Computed values

PBEsol gives PbTe (Fm-3m) (4 GPa) an a of 6.285 Å, a theoretical density of 8.959 g/cm3, a nearest-neighbor distance averaged over all atoms of 3.142 Å and an average distance from the Pb site to its 6 nearest neighbors of 3.142 Å. Measurements on PbTe (Fm-3m) find a = 6.461 Å (single crystal, undoped). Measurements on PbTe (NaCl structure, Fm-3m) at ambient pressure find a density of 8.25 g/cm³.

PBE+U predicts that FeEuC4 (Pbam) has an a of 5.016 Å, a b lattice parameter of 9.695 Å and a c lattice constant of 5.236 Å.

PBE+D3(BJ) gives MoWS2Se2 (P3m1) (1.5 GPa) an a of 3.198 Å, a c lattice constant of 24.45 Å, a theoretical density of 7.697 g/cm3, a nearest-neighbor distance averaged over all atoms of 2.452 Å, a minimum first-shell distance around W of 2.407 Å and a maximum distance from W to its first-shell neighbors of 2.526 Å.

PBE gives InGaZnO4 (R3m) (+2.4% biaxial strain in the (0001) plane) an a of 3.441 Å, a c lattice constant of 25.55 Å, a theoretical density of 5.968 g/cm3, a nearest-neighbor distance averaged over all atoms of 2.017 Å, a minimum first-shell distance around In of 2.237 Å and a maximum distance from In to its first-shell neighbors of 2.247 Å. Measurements on InGaZnO4 (amorphous) find a density of 5.9 g/cm³ (film, X-ray reflectivity).

LDA predicts that K3Cl2I (P-6m2) (4 GPa) has an a of 4.086 Å, a c lattice constant of 11.48 Å, a theoretical density of 3.152 g/cm3, a nearest-neighbor distance averaged over all atoms of 2.990 Å, a minimum first-shell distance around I of 3.218 Å and a maximum distance from I to its first-shell neighbors of 3.218 Å.

r2SCAN predicts that SnMoS4 (Cmmm) has an a of 8.047 Å, a b lattice parameter of 8.129 Å, a c lattice constant of 3.881 Å, a theoretical density of 4.486 g/cm3 and a nearest-neighbor distance averaged over all atoms of 2.425 Å.

PBE gives MoHfS5 (Pm) an a of 4.800 Å, a b lattice parameter of 4.557 Å, a c lattice constant of 7.790 Å, a theoretical density of 4.256 g/cm3, a nearest-neighbor distance averaged over all atoms of 2.370 Å and a ∠(a, c) of the conventional cell of 95.37 °.

PBEsol predicts that ZrGe3O8 (C222) (-2% biaxial strain in the (100) plane) has an a of 5.456 Å, a b lattice parameter of 9.401 Å, a c lattice constant of 5.254 Å, a theoretical density of 5.386 g/cm3, a nearest-neighbor distance averaged over all atoms of 1.903 Å and a minimum first-shell distance around Zr of 2.033 Å.